Within HSE06 hybrid DFT, neutral Zn$_{\mathrm{Rh}}$ in Sc$_2$Rh$_4$ZnGa in P4/mmm (32-atom supercell) is found to have a N(E) within ~0.4 eV of E$_F$ of 0.205 states/eV per atom. Neutral V$_{\mathrm{Al}}$ (site 4 of 4) in Sc$_3$HfAl$_8$ in Cm (36-atom supercell) was studied in MS-PBEl, where its N(E) within ~0.4 eV of E$_F$ equals 0.561 states/eV per atom. Within MS-PBEl, neutral Sn$_{\mathrm{Ge}}$ in SnGeTe$_3$ in P-31m (30-atom supercell) is found to have a N(E) within ~0.4 eV of E$_F$ of 0.335 states/eV per atom. Within r2SCAN+D3(BJ), PdNb2Se2S4 in C2/m is found to have a N(E) within ~0.4 eV of E$_F$ of 0.158 states/eV per atom and an enthalpy of mixing ΔH$_{mix}$ from the C2/m end members PdNb$_2$S$_6$ and PdNb$_2$Se$_6$ of -9.315 meV/atom. Within SOGGA, neutral N$_{\mathrm{i}}$ in TaNb$_6$In in Pm-3 (32-atom supercell) is found to have a N(E) within ~0.4 eV of E$_F$ of 0.888 states/eV per atom. Neutral V$_{\mathrm{Y}}$ (next to 2 As, 1 Bi and 3 Sb) in Y$_6$As$_2$Sb$_3$Bi in P-1 (36-atom supercell) was studied in DFT-LDA, where its N(E) within ~0.4 eV of E$_F$ equals 0.310 states/eV per atom. As$_{\mathrm{Ge}}$ in BaMnGa$_2$Ge in P2/m (on 1 of 6 sublattice sites) was studied in HSE06 hybrid DFT, where its N(E) within ~0.4 eV of E$_F$ equals 0.291 states/eV per atom. Within r2SCAN meta-GGA, neutral Si$_{\mathrm{P}}$ in Hf$_6$Si$_2$P in P31m (54-atom supercell) is found to have a N(E) within ~0.4 eV of E$_F$ of 0.325 states/eV per atom. Within GGA-PBEsol, Ni$_{\mathrm{Fe}}$ in WFeCo$_2$ in P4/mmm (on 1 of 8 sublattice sites) is found to have a N(E) within ~0.4 eV of E$_F$ of 0.939 states/eV per atom. Au$_{\mathrm{Pt}}$ in TiCoPtCu in Pmmm (on 1 of 8 sublattice sites) was studied in HSE03, where its N(E) within ~0.4 eV of E$_F$ equals 0.385 states/eV per atom. Within HSE06 hybrid DFT, Zn substituting for Pt (site 1 of 5) in Pt7Ag5 in Pmm2 (1 in 21) is found to have a N(E) within ~0.4 eV of E$_F$ of 0.444 states/eV per atom. ScIn in P4/mmm was studied in HSE06 hybrid DFT, where its N(E) within ~0.4 eV of E$_F$ equals 0.616 states/eV per atom.